First-principles data

HSE06 hybrid DFT run on monoclinic Cs3RbK2Au3Cl3 (Cm) (remark: doubtful: it includes the strain energy of another functional's geometry) finished: CsRbAuCl–CsKAuCl mixing energy (R3m endmembers as reference) = 0.950 meV per atom
SCAN+rVV10 run on Cs3KRb2Au3Cl3 (Cm) finished: CsRbAuCl–CsKAuCl mixing energy (R3m endmembers as reference) = 1.007 meV per atom